| Formula | Symmetry | Method | Remark | ΔH_f [eV/atom] |
|---|---|---|---|---|
| AgCd2AlSe4 | I-42m | r2SCAN | - | -0.75 |
| BaSrWMoO8 | I-4 | r2SCAN | - | -2.82 |
| V2CoSi2 | Immm | PET-OMat-S (machine-learned potential) | - | -0.50 |
| YZnAsS | R-3m | LDA | doubtful: it includes the strain energy of another functional's geometry | -1.18 |
| MoTaNb2W4 | C2/m | PET-OMat-S (machine-learned potential) | - | -0.07 |
| Ta2Ru2CN3 | Pmm2 | OFR2 | doubtful: it includes the strain energy of another functional's geometry | -0.40 |
| MoRh3Zn2 | P4/mmm | HSE06 | doubtful: it includes the strain energy of another functional's geometry | -0.42 |
| Pd2Se2IBr3 | Pm | r2SCAN+rVV10 | - | -0.45 |
| CaAgI2Br | C2 | r2SCAN | - | -1.41 |
| GaAl4P4Bi | R3m | r2SCAN | - | -0.47 |
| Ru2ZnP | P4/mmm | PET-MAD-S 1.6 (machine-learned potential) | - | -0.37 |
| PdInNiSn2 | P3m1 | r2SCAN | - | -0.20 |
| AuCuInGaTe2Se2 | P1 | PBEsol | - | -0.27 |
| SnPb3Cl8 | Cm | PBEsol | - | -1.16 |
| ilmenite-type MgSnO3 | R-3 | r2SCAN | - | -2.31 |
| Mg2Cd2Zn2Te5Se | Pm | PET-OMat-S (machine-learned potential) | - | -0.64 |